Simulation summary

We ran r²SCAN+D3(BJ)-ATM on the zinc hafnium oxide ZnHfO₃ in R-3 and found that its computed Eg is 4.61 eV. We ran DD-r²SCANH on BrIO₂Y₂ in P4mm and found that its computed Eg is 5.43 eV. We ran HSE06 on BaHfPSb in Cm and found that its computed Eg is 0.00 eV. We ran HSE06 on the lanthanum copper sulfide LaCuS₂ in P3m1 (pressurized to 2 GPa) and found that its computed Eg is 2.48 eV.